Computed values

* Pd at the bcc-Mo Σ17 (530)[001] symmetric tilt grain boundary, solute coverage of one atom per 0.87 nm²: DFT-r2SCAN (remark: not checked against measurements) free-surface segregation energy from a substitutional site in bulk Mo (negative if bound) (solute at its most stable site on either fracture surface) -2.00 eV
* Y at the coincidence interface of Mo(110) with TiN(001), one solute atom per 0.84 nm², matched at 12:10 surface cells, rotated by 26.2°, TiN strained by -1.9% and -4.1%: DFT-r2SCAN (remark: not checked against measurements; an idealized interface, with no sites tried inside the TiN; the fracture surfaces are metastable) free-surface segregation energy from a substitutional site in bulk Mo (negative if bound) (solute on the TiN fracture surface) 0.19 eV